Simulation summary

## SrCaMgP2 (Cmc21)
DD-r2SCANH with spin-orbit coupling results
DD-r²SCANH Eg(min. direct) − Eg(fundamental): 0.27 eV

## GeNbSc (P4/nmm, no. 129), gap: HSE06, wavelength: 365, period: 100, width: 30, height: 150
PBEsol, with independent particles results
index of refraction of the film at 365 nm: 2.22
film k at 365 nm: 2.86

## InScTe3 (Cmc21, no. 36)
perturbation theory (r2SCAN) results
ion-clamped dielectric constant passed to AMSET: 9.7

## Bi2CaNb2O9 (Cmc21, no. 36)
r2SCAN+rVV10 results
average volume per atom: 13 Å³ per atom

## As2BeK4 (R-3m, no. 166)
full matrix elements in PBEsol, on HSE06's bands results
electron mobility calculated with full electron–phonon matrix elements: 95 cm² V⁻¹ s⁻¹

## Ca3O7Zr2 (Cmcm, no. 63), (100) surface
DFT (r2SCAN) results
remark: perhaps lowered by a distortion
surface energy γ: 1.2 J/m²

## Ca3O9Sc4 (R32, no. 155)
an optimally tuned hybrid results
calculated energy gap: 6.6 eV

## Li6Sr5 (Cmmm, no. 65), (131) surface
DFT (r2SCAN) results
workfunction: 2.8 eV

## PtTiZn2 (F-43m, no. 216), (110) surface
DFT (r2SCAN) results
workfunction: 4.5 eV

## ordered Mg2Ge0.5Si0.5 (R-3m, no. 166), temperature: 300
Boltzmann equation in PET-MAD, on a structure that the potential relaxed and DFT didn't results
mean lattice thermal conductivity κL at room temperature (BTE, machine learning potential): 6.59 W m-1 K-1
phonon thermal conductivity in the direction of highest conductivity at room temperature from Boltzmann transport calculations with an ML potential: 6.80 W m-1 K-1
lattice thermal conductivity along the least conductive direction at room temperature (BTE, machine-learned potential): 6.18 W m-1 K-1
lattice thermal conductivity anisotropy ratio κ_max/κ_min at room temperature (BTE, machine-learned potential): 1.10
isotropic average of κl at room temperature in the absence of isotopic disorder (MLFF-based Boltzmann transport calculation): 6.88 W m-1 K-1
average phonon broadening relative to mode frequency at room temperature from the BTE with a machine-learning force field: 1.49 %

## C4OTi5 (R-3m, no. 166), (0001) surface
DFT (r2SCAN) results
workfunction: 4.5 eV

## N2WZn (P63/mmc, no. 194)
HSE06 with spin-orbit coupling where it matters, at 300 K results
density of states effective mass for electrons mde with the HSE06 hybrid functional: 1.53 mₑ